DFT results

the aqueous cleavage of the Si-O bond of SiF3-OB(OH)3⁻ (a cluster model of borosilicate glass) by HF, 3 further explicit waters, etchant at 1 mol/L, associative path | LC-ωPBE-D3(BJ)/SMD//B3LYP-D4 (remark: this method missed its lab check; the change with temperature is unreliable) | log10(k_Eyring/s⁻¹) per bond at 80 °C with 1 mol/L etchant 8.0
the aqueous cleavage of the Si-C bond of Si(OH)3-CH2SiH3 (a cluster model of SiC or SiCO) by HF2⁻, 3 further explicit waters, etchant at 1 mol/L, associative path | DLPNO-CCSD(T)/CBS//B3LYP-D4 plus ωB97M-V/SMD solvation (remark: this method missed its lab check; the change with temperature is unreliable) | log10(k_Eyring/s⁻¹) per bond at 80 °C with 1 mol/L etchant -10.2
the aqueous cleavage of the Si-F bond of Si(SiH3)3-F (a cluster model of silicon after a halogen's etch) by OH⁻, no further explicit waters, etchant at 1 mol/L, associative path | LC-ωPBE-D3(BJ)/SMD//B3LYP-D4 (remark: this method missed its lab check; the change with temperature is unreliable; with so few waters the separated reactants lie too high, so the etchant seems too reactive) | log10(k_Eyring/s⁻¹) per bond at 80 °C with 1 mol/L etchant 8.5
aqueous cleavage of the Si-O bond of Si(OH)3-OSO2OH (a cluster model of SiO2 in sulfuric acid) by OH⁻, explicit solvation by 3 further H2O, 1 mol dm⁻³ etchant, by an associative mechanism | LC-ωPBE-D3(BJ)/SMD//B3LYP-D4 (remark: this method missed its lab check; the change with temperature is unreliable) | log10(k_Eyring/s⁻¹) per bond at 80 °C with 1 mol/L etchant 6.9
aqueous cleavage of the Si-O bond of Si(OH)3-OAs(OH)2 (a cluster model of arsenic-doped oxide) by water (helped by H3PO4), explicit solvation by 3 further H2O, 1 mol dm⁻³ etchant, by an associative mechanism | LC-ωPBE-D3(BJ)/SMD//B3LYP-D4 (remark: this method missed its lab check; the change with temperature is unreliable) | log10(k_Eyring/s⁻¹) per bond at 80 °C with 1 mol/L etchant 0.4 | log10(k_Eyring/s⁻¹) per bond at 160 °C with 1 mol/L etchant 0.6
OH⁻-induced splitting of the Si–N bond of the water-solvated silicon nitride cluster Si(NH2)2(OH)-NH2, explicit solvation by 3 further H2O, 1 mol dm⁻³ etchant, by an associative mechanism | ωB97M-V/C-PCM//B3LYP-D4 (remark: this method missed its lab check; the change with temperature is unreliable; ωB97M-V's Si-N barriers are far below those from measured etch rates) | log10(k_Eyring/s⁻¹) per bond at 80 °C with 1 mol/L etchant 0.6
the aqueous cleavage of the In-N bond of [In(OH)3-NH2]⁻ (a cluster model of InN in an alkali) by HF with H3O⁺, 3 further explicit waters, etchant at 1 mol/L, its parts already together, a path on which the metal first binds the new group | PBE0-D3(BJ)/SMD//B3LYP-D4 (remark: this method missed its lab check; the change with temperature is unreliable; the metal has fewer neighbors than in many solids, so may react far more easily than its film; the metal may hold too few waters; ωB97M-V's barriers on metals are below measured ones) | log10 of the pseudo-first-order Eyring rate constant per bond in s⁻¹ at 80 °C and 1 mol/L preassociated etchant 6.1
solution-phase Si–Br scission by HF (halogen-etched silicon model cluster SiH(SiH3)2–Br, water as solvent), 1 M etchant, +3 explicit H2O, direct reaction, no adduct formed | ωB97M-V/C-PCM//B3LYP-D4 (remark: this method missed its lab check; the change with temperature is unreliable; rough, as its top isn't a saddle) | log10(k_Eyring/s⁻¹) per bond at 80 °C with 1 mol/L etchant 7.0
aqueous cleavage of the Si-Si bond of SiH-Si under the dimer of a nine-atom cage cut from Si(100) and capped with H (a cluster model of silicon) by F⁻, 1 M etchant, +3 explicit H2O, direct reaction, no adduct formed | ωB97M-V/C-PCM//B3LYP-D4 (remark: this method missed its lab check; the change with temperature is unreliable) | log10(k_Eyring/s⁻¹) per bond at 80 °C with 1 mol/L etchant -6.0
hydrolytic Si–O bond scission by water alone in aqueous Si(OH)3-OGa(OH)2(H2O) (a molecular model of gallium silicate), associative pathway in pure water, 3 extra explicit H2O | PBE0-D3(BJ)/SMD//B3LYP-D4 (remark: this method missed its lab check; the change with temperature is unreliable; the metal has fewer neighbors than in many solids, so may react far more easily than its film; the metal may hold too few waters; forms with a further bridge, which can be much lower, were left out) | per-bond log10 TST rate (rate in s⁻¹) in water alone at T = 80 °C 0.8 | per-bond log10 TST rate (rate in s⁻¹) in water alone at T = 160 °C 2.7
oxidative reaction between the HO2⁻ ion and the Ge–H bond of Ge(SiH3)F2–H (model cluster for SiGe) in aqueous medium, extra explicit H2O: 3, etchant: 1 mol/L, reaction type: multistep oxidation | PBE0-D3(BJ)/SMD//B3LYP-D4 (remark: this method missed its lab check; the change with temperature is unreliable; ωB97M-V's barriers for Ge and SiGe are far above those from measured etch rates) | log10(k_Eyring/s⁻¹) per bond at 80 °C with 1 mol/L etchant -2.4
water attack in the aqueous phase that breaks the Si–Si bond of Si(OH)F-Si on a (100)-type edge of a ten-atom silicon cage passivated with hydrogen, extra explicit H2O: 3, medium: pure water, mechanism: direct with no adduct | ωB97M-V/C-PCM//B3LYP-D4 (remark: this method missed its lab check; the change with temperature is unreliable) | per-bond log10 TST rate (rate in s⁻¹) in water alone at T = 80 °C -1.4 | per-bond log10 TST rate (rate in s⁻¹) in water alone at T = 160 °C -0.4
the aqueous cleavage of the Al-O bond of [Al(OH)3-OSi(OH)3]⁻ (a cluster model of a silicate of Al) by HF, 3 further explicit waters, etchant at 1 mol/L, a path on which the metal first binds the new group | r²SCAN-D4/SMD//B3LYP-D4 (remark: this method missed its lab check; the change with temperature is unreliable; the metal has fewer neighbors than in many solids, so may react far more easily than its film; the metal may hold too few waters; ωB97M-V's barriers on metals are below measured ones; forms with a further bridge, which can be much lower, were left out) | log10(k_Eyring/s⁻¹) per bond at 80 °C with 1 mol/L etchant 4.4
the aqueous cleavage of the Si-N bond of Si(OSiH3)2(NH2)-NHSiH3 (a cluster model of silicon oxynitride) by HF2⁻, 3 further explicit waters, etchant at 1 mol/L, associative path | PBE0-D3(BJ)/SMD//B3LYP-D4 (remark: this method missed its lab check; the change with temperature is unreliable; probably overstates the barrier, as another protonated group would leave first; ωB97M-V's Si-N barriers are far below those from measured etch rates) | log10(k_Eyring/s⁻¹) per bond at 80 °C with 1 mol/L etchant 4.7
the aqueous oxidation of the In-As bond of In(OH)2(H2O)-AsH2 (a cluster model of InAs) by Br2, 3 further explicit waters, etchant at 1 mol/L, multistep oxidation | LC-ωPBE-D3(BJ)/SMD//B3LYP-D4 (remark: this method missed its lab check; the change with temperature is unreliable; another path, with a much lower barrier, may be taken instead; rough, as its top isn't a saddle; the metal has fewer neighbors than in many solids, so may react far more easily than its film; the metal may hold too few waters; ωB97M-V's barriers on metals are below measured ones) | log10(k_Eyring/s⁻¹) per bond at 80 °C with 1 mol/L etchant 9.0
aqueous cleavage of the Si-C bond of Si(OH)3-CH2NH2 (a cluster model of a low-k film, as made or after a plasma) by acid hydrolysis with H3O⁺, explicit solvation by 3 further H2O, 1 mol dm⁻³ etchant, by an associative mechanism | LC-ωPBE-D3(BJ)/SMD//B3LYP-D4 (remark: this method missed its lab check; the change with temperature is unreliable) | log10(k_Eyring/s⁻¹) per bond at 80 °C with 1 mol/L etchant -12.0 | log10(k_Eyring/s⁻¹) per bond at 160 °C with 1 mol/L etchant -7.6
OH⁻-mediated Sn–O bond scission in the SnO2 model cluster Sn(OH)3-OSn(OH)3 in water, 4 additional explicit water molecules, 1 M etchant, hydrolysis | PBE0-D3(BJ)/SMD//B3LYP-D4 (remark: this method missed its lab check; the change with temperature is unreliable; the metal has fewer neighbors than in many solids, so may react far more easily than its film; the metal may hold too few waters; ωB97M-V's barriers on metals are below measured ones; forms with a further bridge, which can be much lower, were left out) | log10(k_Eyring/s⁻¹) per bond at 80 °C with 1 mol/L etchant 6.8
the aqueous cleavage of the Si-O bond of Si(OH)2(O⁻)-OSiH3 (a cluster model of SiO2 in an alkali) by HF2⁻, 3 further explicit waters, etchant at 1 mol/L, associative path | PBE0-D3(BJ)/SMD//B3LYP-D4 (remark: this method missed its lab check; the change with temperature is unreliable; continuum solvation is poor at so high a charge) | log10(k_Eyring/s⁻¹) per bond at 80 °C with 1 mol/L etchant 3.3
Si–C bond scission in SiF3-CH3, a molecular model of low-k organosilicate glass, via acidic hydrolysis with H3O⁺ in water, explicit solvation by 3 further H2O, 1 mol dm⁻³ etchant, by an associative mechanism | ωB97M-V/C-PCM//B3LYP-D4 (remark: this method missed its lab check; the change with temperature is unreliable; probably too high, as the hydronium must stay beside the bond) | log10(k_Eyring/s⁻¹) per bond at 80 °C with 1 mol/L etchant -18.2 | log10(k_Eyring/s⁻¹) per bond at 160 °C with 1 mol/L etchant -14.5
Si–H bond-breaking reaction of Si(OSiH3)(SiH3)2–H, a cluster model for native SiO_x on Si, with HF2⁻(aq), explicit solvation by 3 further H2O, 1 mol dm⁻³ etchant, by an associative mechanism | LC-ωPBE-D3(BJ)/SMD//B3LYP-D4 (remark: this method missed its lab check; the change with temperature is unreliable; rough, as its top isn't a saddle) | log10(k_Eyring/s⁻¹) per bond at 80 °C with 1 mol/L etchant -1.4
acid attack by aqueous H3O⁺ on the silicon nitride model cluster Si(NHSiH3)F2-NHSiH3 with hydrolysis of its Si–N bond, explicit solvation by 3 further H2O, 1 mol dm⁻³ etchant, by an associative mechanism | LC-ωPBE-D3(BJ)/SMD//B3LYP-D4 (remark: this method missed its lab check; the change with temperature is unreliable; ωB97M-V's Si-N barriers are far below those from measured etch rates) | log10(k_Eyring/s⁻¹) per bond at 80 °C with 1 mol/L etchant 2.2 | log10(k_Eyring/s⁻¹) per bond at 160 °C with 1 mol/L etchant 2.6
the aqueous cleavage of the Si-N bond of Si(NH2)2F-NH2 (a cluster model of silicon nitride) by HF with H3O⁺, 3 further explicit waters, etchant at 1 mol/L, its parts already together, associative path | r²SCAN-D4/SMD//B3LYP-D4 (remark: this method missed its lab check; the change with temperature is unreliable; a lower path may exist; ωB97M-V's Si-N barriers are far below those from measured etch rates) | log10 of the pseudo-first-order Eyring rate constant per bond in s⁻¹ at 80 °C and 1 mol/L preassociated etchant 5.2
aqueous Si–Si hydrolysis of the silicon model cluster SiH2F–SiH3, associative pathway in pure water, 3 extra explicit H2O | DLPNO-CCSD(T)/CBS//B3LYP-D4 plus ωB97M-V/SMD solvation (remark: this method missed its lab check; the change with temperature is unreliable; the vibrations don't confirm a saddle) | per-bond log10 TST rate (rate in s⁻¹) in water alone at T = 80 °C -4.2 | per-bond log10 TST rate (rate in s⁻¹) in water alone at T = 160 °C -2.5
the aqueous cleavage of the Si-Si bond of Si(SiH3)F2-SiH3 (a cluster model of silicon) by HCl, 3 further explicit waters, etchant at 1 mol/L, its parts already together, associative path | r²SCAN-D4/SMD//B3LYP-D4 (remark: this method missed its lab check; the change with temperature is unreliable) | log10 of the pseudo-first-order Eyring rate constant per bond in s⁻¹ at 80 °C and 1 mol/L preassociated etchant -5.6